antipolar Pbca HfO$_{2}$ (011) slab in vacuum (8 cation layers), 10.0 x 5.2 x 5.0 Å reference cell for hkl, uncovered surfaces
functional: r2SCAN+rVV10
remark: this method missed its lab check
surface relaxation of the metal-layer spacing d_1,2 compared with the bulk crystal (first layer outermost, mean of both surfaces): -10.9 %
surface relaxation of the metal-layer spacing d_2,3 compared with the bulk crystal (first layer outermost, mean of both surfaces): 3.9 %
surface relaxation of the metal-layer spacing d_3,4 compared with the bulk crystal (first layer outermost, mean of both surfaces): -0.4 %
surface relaxation of the metal-layer spacing d_4,5 compared with the bulk crystal (first layer outermost, mean of both surfaces): 0.3 %